Simulation summary

Calculations on the band of the C-O stretch of CO bonded to Ru (mixed with the C-O stretch of CO bonded to W; one mode per cell) at the reacting site after the step W(CO)6 → W(CO)5* + CO* on bare Ru(0001) (1.0 nm² cell) with r2SCAN+rVV10 (remark: such values missed their lab check in r2SCAN+rVV10; the product may have lower forms) yield a ν̃_harm of 2013 cm^-1. With HSE06 on r2SCAN geometries, we obtain for an O atom (bonded to 1 In, 2 Ga and 1 Zn; 2.57 Å from the defect) at an O vacancy holding one H (charge -1; as H on metal; the missing O was bonded to 2 Ga; nearest metals Ga at 1.9 Å, Ga at 2.3 Å, Zn at 2.6 Å, Ga at 2.9 Å and Zn at 3.0 Å) in amorphous In-Ga-Zn oxide (In:Ga:Zn = 1:4:1) (remark: such values missed their lab check; a learned potential made the glass; metals trap two of the electrons, and in HSE06 such forms are almost never as stable as charge +1) a ¹⁷O NMR quadrupolar coupling parameter C_Q of -3.03 MHz. Calculations on a single Mg adatom at an A step (with a square microfacet) of Os(0001) with RPBE (remark: the same calculation in r2SCAN+rVV10 missed its lab check on metal adatoms) yield an energy change on adsorbing a free atom at the step's foot (negative if bound) of -2.836 eV. Calculations on the complex formed by an Al atom occupying a Sc lattice site and a N atom occupying an O lattice site (Al_Sc–N_O) in C-type Sc2O3 (in its lowest form at each charge) with r2SCAN (remark: the pair may not be bound; not checked against measurements) yield a (0/−1) level relative to the valence band maximum of 1.72 eV, a rate of change with pressure of ET − EV for the (0/-1) level of 7 meV/GPa and a pressure coefficient of the depth of the (0/-1) charge transition level below the conduction band edge of 1 meV/GPa. Calculations on an O atom (neighbours Ga at 1.84 Å (which has 4 O), Zn at 1.88 Å (4 O), Zn at 1.90 Å (4 O)) in non-crystalline Ga-Zn oxide of metal composition Ga:Zn = 1:2 (defect-free, quenched sample 5, 1 eV broadening, energy scale calibrated to ZnO's measured peak) with r2SCAN with half a core hole (remark: not checked against measurements; a learned potential made the glass) yield an O K-edge XAS peak cross-section (1st of 4 peaks) of 1.11 Mb, a cross section at the 2nd of 4 maxima in the O K-edge NEXAFS of 1.34 Mb, an oxygen K-edge X-ray absorption cross section at peak 3 of 4 of 0.67 Mb and an O K-edge XAS peak cross-section (peak 4 of 4) of 0.51 Mb. With PBEsol, we obtain for Mg on 1L 1T-PtSe2 (one adsorbed atom) (remark: the same calculation in r2SCAN+rVV10 missed its lab check on barriers) an adatom migration barrier for hopping in the most favorable direction of 0.263 eV. With LAK on r2SCAN geometries, we obtain for an O atom (bonded to 1 In and 3 Zn; 2.49 Å from the defect) at interstitial H (charge -1; as a hydroxyl; nearest metals Zn at 2.4 Å, Zn at 2.4 Å, Zn at 2.4 Å, Zn at 2.4 Å and In at 2.5 Å) in amorphous In-Zn oxide (In:Zn = 1:2) (remark: such values missed their lab check; a learned potential made the glass; it may ionize in a larger cell; metals trap two of the electrons, and in HSE06 such forms are almost never as stable as charge +1) a ¹⁷O NMR quadrupolar coupling parameter C_Q of -1.87 MHz. With r2SCAN + T-matrix, we obtain for a Rh atom occupying a C lattice site (Rh_C) in beta-SiC (charge +1) (remark: not checked against measurements; the defect's scattering is probably a little low; a charged defect's resonance can depend on the cell's size) a f_res,min from the phonon scattering phase shifts, sharp or broad resonance of 3.1 THz. With RPBE//r2SCAN+rVV10, we obtain for the removal of one surface atom as Ti(g) on reconstructed clean C54-TiSi2(001) after adsorption of 11.5 F per nm² (1.57 nm² cell) (remark: not checked against measurements; a rebuilt layer, which a real surface needn't reach; an upper bound) a ΔE_removal at the most favorable site found, with any ligands drawn from the surface of 6.61 eV. Calculations on oxygen-deficient m-Hf0.75Zr0.25O2, S.G. P21/c, 6.25% of the oxygen sublattice vacant without charge compensation (stress-free, one quasi-random Hf24Zr8O60 cell) with r2SCAN+rVV10 (remark: not checked against measurements) yield a total energy relative to the ferroelectric orthorhombic phase (Pca21) of -26.9 meV per formula unit. With detailed balance with unit sticking on RPBE//rev-vdW-DF2, we obtain for C2H4 on Al/Ru-terminated RuAl(110) (remark: the same calculation in rev-vdW-DF2 missed its lab check on binding energies) a log10 of the rate constant for desorption in s⁻¹ at 200 °C of 10.2, a log10 of the rate constant for desorption in s⁻¹ at 300 °C of 11.3 and a log10 of the rate constant for desorption in s⁻¹ at 400 °C of 12.0. Calculations on the complex formed by a F atom occupying an O lattice site and a N atom occupying an O lattice site (F_O–N_O) in hafnon (HfSiO4) (charge -1, spin 1/2, about Cs symmetry, nucleus: F with 2 Hf at 2.04 to 2.29 Å, part of the defect, 2.57 Å from the atom with the most spin) with r2SCAN on HSE06 geometries (remark: this charge is never the stable one) yield a net unpaired spin inside the atomic Voronoi polyhedron of 0.000 electrons.